Crystal	Symmetry	Case	experiment	Functional	Remark	WF [eV]
LaGa<sub>2</sub>	-	film, in (11-20) orientation,, roughly 8 angstroms thick	-	DFT (PBEsol)	-	3.81
HfWO4	Cmmm	(010) surface, 10.4 Å film	-	WC	-	3.21
GeIn<sub>2</sub>Te<sub>4</sub>	-	nanosheet	-	DFT (r2SCAN)	-	5.32
(001)-oriented Cu<sub>2</sub>Zn surface	Cmcm, orthorhombic	thickness t = 3.7 Å	-	DFT (PBEsol)	-	4.45
(100)-oriented TiGeSi surface	Fdd2, orthorhombic	thickness t = 6.1 Å	-	DFT (LDA)	-	4.12
Fe<sub>2</sub>AsCl	P4mm, tetragonal	nanosheet, 1-layer	-	DFT (LDA)	doubtful	5.43
zirconium nitride (ZrN)	P6<sub>3</sub>/mmc, hexagonal	(10-10) surface plane, thickness t = 11.0 Å	ZrN (Fm-3m): work function 3.9 eV	DFT (PBE)	-	3.94
In	I-43d	(001) surface, 5.6 Å film	In (I4/mmm): work function 4.2 eV (clean surface in vacuum)	DFT (PBEsol)	-	4.01